DFT results

compound & space group & theory & formation energy [eV atom⁻¹] \\
\hline
Li2BeSnTe4 & I-42m, tetragonal & r²SCAN+rVV10 & -0.6 \\